DFT results

Crystal & Symmetry & Theory & Remark & Energy of mixing from InGa3PSb3 and InGa3AsSb3 in the Amm2 structure [meV/atom] \\
\hline
In2Ga6AsPSb6 & Imm2, #44 & B3PW91 & doubtful: it includes the strain energy of another functional's geometry & 0.404 \\